rev-vdW-DF2 run on surface step SiH3N(CH3)2* → N(CH3)2* + SiH3* on Si-terminated C54-TiSi2(111) with a preadsorbed Ti coverage of 17.6 nm⁻², in-plane cell area 1.36 nm² (remark: this method missed its lab check on clean surfaces' barriers; the program warned about an electronic state) finished: apparent activation energy relative to the gas-phase reactant = -2.52 eV